Computed values

According to r2SCAN, the (11-20) surface of LiMgH3 in R3c (5.0 Å film) (remark: doubtful: it includes the strain energy of another functional's geometry) has a surface energy per unit area of 0.66 J m⁻².